First-principles data

pristine RuAl (110) facet, surface Ru atom (bonded to 6 Al and 4 Ru, and to N of the adsorbate; 0.1 Å above the adsorbate-free surface's top heavy atom; one of 2 alike) beside adsorbed atomic N, at a coverage of 1.00/nm² by RPBE ΔSCF on r2SCAN+rVV10 geometries (remark: its lab check passed, but had no case like this; its calibration, in a metal, may not carry over) -> core-level Ru 3d5/2 binding energy (from the Fermi level, calibrated to one measured line) 279.38 eV
bare Ru(0001), surface Ru atom (bonded to 9 Ru, and to Ga and Cl of the adsorbate; 0.1 Å above the adsorbate-free surface's top heavy atom; one of 3 alike) beside intact adsorbed GaCl3, coverage 0.99 per nm² by RPBE ΔSCF on r2SCAN+rVV10 geometries (remark: its lab check passed, but had no case like this; at best metastable, as a reacted form is lower) -> core-level Ru 3d5/2 binding energy (from the Fermi level, calibrated to one measured line) 279.67 eV, core-level Ru 3d5/2 binding-energy shift (relative to the substrate's own line) -0.32 eV